Computed values

ordered Hf0.5Zr0.5O2 [P21], Cr interstitial defect (Cr_i), alloy with an ordered atomic arrangement by r2SCAN (remark: this charge state isn't settled) → Bader charge of the Cr atom in charge state +6 2.22 e, Bader charge of the Cr atom in charge state +1 1.15 e, Bader charge of the Cr atom in charge state 0 0.89 e